Rh2Si in Pnma; mTASK; DOS near EF (about ±0.4 eV) 0.588 states/eV per atom
NiZn2O4 in Imma, Cd substituting for Zn (6-fold site), 1 in 8; PBEsol; DOS near EF (about ±0.4 eV) 0.398 states/eV per atom; DOS spin polarization near EF 5.21 %; total spin moment per cell 0.466 Bohr magnetons; largest single-site spin moment (m_max) 0.081 Bohr magnetons
Ta8CrMo11C8N12 in P3m1; OFR2; DOS near EF (about ±0.4 eV) 0.246 states/eV per atom
Zr4PtGa3 in P4/mmm; vdW-DF2; DOS near EF (about ±0.4 eV) 0.676 states/eV per atom
Sc2CuSe4 in I41/amd; r²SCAN+SOC; DOS near EF (about ±0.4 eV) 0.500 states/eV per atom
BaPd4B in Pnma, neutral Ba vacancy, 24-atom cell; r2SCAN; DOS near EF (about ±0.4 eV) 0.288 states/eV per atom
A15 V3Ge, Mg_Ge, 1 in 8; PBEsol; DOS near EF (about ±0.4 eV) 1.284 states/eV per atom
Ag2Cu3 in P42/m, Mn_Cu (next to 6 Ag and 6 Cu), 1 in 18; r2SCAN; DOS near EF (about ±0.4 eV) 0.288 states/eV per atom; DOS spin polarization near EF -4.77 %; total spin moment per cell 4.337 Bohr magnetons; largest single-site spin moment (m_max) 4.254 Bohr magnetons
Ir2InO6 in P-31m; r2SCAN; DOS near EF (about ±0.4 eV) 0.478 states/eV per atom; DOS spin polarization near EF -45.10 %; largest single-site spin moment (m_max) 0.743 Bohr magnetons
PdNi2Se2 in C2/m, Mg_Ni, 1 in 16; r2SCAN; DOS near EF (about ±0.4 eV) 0.681 states/eV per atom
In2Se in P63/mmc, Va_Se[0], 24-atom cell; PBEsol; DOS near EF (about ±0.4 eV) 0.370 states/eV per atom
PtB in R-3m; optB88-vdW (remark: doubtful); DOS near EF (about ±0.4 eV) 0.233 states/eV per atom
Cu2In3GaTe8 in F222; r2SCAN; DOS near EF (about ±0.4 eV) 0.567 states/eV per atom; energy relative to the composition-weighted average of CuGa2Te4 and CuIn2Te4 in their P-42m forms 4.898 meV/atom
CoCrFeO4 in Imma; PBEsol (remark: not the ground state); DOS near EF (about ±0.4 eV) 0.614 states/eV per atom; DOS spin polarization near EF -41.06 %; largest single-site spin moment (m_max) 3.309 Bohr magnetons
TiAl in I41/amd; PBEsol; DOS near EF (about ±0.4 eV) 0.724 states/eV per atom
CaScHf2N4 in Imma; r²SCAN+D3(BJ)-ATM; DOS near EF (about ±0.4 eV) 0.156 states/eV per atom
Zr2GaSb3 in P-4m2, Nb_Zr, 1 in 8; r2SCAN; DOS near EF (about ±0.4 eV) 0.337 states/eV per atom
Sc2PBi in R3m; HSE06; DOS near EF (about ±0.4 eV) 0.539 states/eV per atom
Ca2Zn6Si3 in P31m; MS-PBEl; DOS near EF (about ±0.4 eV) 0.219 states/eV per atom
Ag2Cu3NiSn2 in Pmm2, Cu_Sn[0] (site 1 of 2), 32-atom cell; LDA; DOS near EF (about ±0.4 eV) 0.389 states/eV per atom
PdIn in C2/m; PBEsol; DOS near EF (about ±0.4 eV) 0.367 states/eV per atom
Ti3CS in Cmcm, O_i[0], 30-atom cell; r²SCAN+D3(BJ)-ATM; DOS near EF (about ±0.4 eV) 0.422 states/eV per atom
MoIr3 in P63/mmc, Pd_Ir, 1 in 18; HSE06; DOS near EF (about ±0.4 eV) 0.492 states/eV per atom
Y3AlN in Cmcm, Va_Y[0] (15-fold site), 30-atom cell; r2SCAN; DOS near EF (about ±0.4 eV) 0.627 states/eV per atom
W4Mo in I4/m, Pb substituting for Mo, 1 in 5; r2SCAN; DOS near EF (about ±0.4 eV) 0.441 states/eV per atom
KTlTe5 in Cm, Si_Tl, 1 in 4; PBEsol; DOS near EF (about ±0.4 eV) 0.250 states/eV per atom
Ni2As in Fm-3m, Ag_Ni, 1 in 16; mBEEF; DOS near EF (about ±0.4 eV) 0.784 states/eV per atom
SrMg2Rh2 in P4/mbm, Sr_Mg[0], 30-atom cell; SOGGA; DOS near EF (about ±0.4 eV) 0.475 states/eV per atom
TiNi in Cmcm; r2SCAN; DOS near EF (about ±0.4 eV) 0.808 states/eV per atom
VPd9Zn2 in P4/mmm; vdW-DF3-opt2; DOS near EF (about ±0.4 eV) 0.897 states/eV per atom
TiNb2Si2 in P4/mbm, Al_Si, 1 in 12; r²SCAN-L; DOS near EF (about ±0.4 eV) 0.343 states/eV per atom
TaNbSn in I4mm; v2-sregTM; DOS near EF (about ±0.4 eV) 0.513 states/eV per atom